Computed values

| compound | symmetry | case | method | theoretical band gap [eV] |
|---|---|---|---|---|
| ZrS2Br2 | C2/m | sheet, 1 layer | HISS | 2.93 |